Simulation summary

Task: estimate the r2SCAN+rVV10 result for a RuAl(110)/Pca2_1-Hf0.5Zr0.5O2(001)/RuAl(110) heterostructure under short-circuit boundary conditions (8 cation planes thick, ordered alloy, CsCl-type RuAl strained to fit the film, abrupt single-domain model, polarization counted from cubic fluorite, with 1/2 O added for each outermost cation at its top interface, polarized toward the top interface, at the interface that the polarization points away from) (remark: not checked against measurements).
Answer: 2D density of Zr(film)···Ru(electrode) close contacts 6.3 per nm², shortest contact distance between film Zr and electrode Ru atoms 2.72 Å, average length of interfacial contacts between Zr atoms of the film and Ru atoms of the electrode 3.26 Å, 2D density of Hf(film)···Ru(electrode) close contacts 6.3 per nm², shortest contact distance between film Hf and electrode Ru atoms 2.76 Å and average length of interfacial contacts between Hf atoms of the film and Ru atoms of the electrode 3.32 Å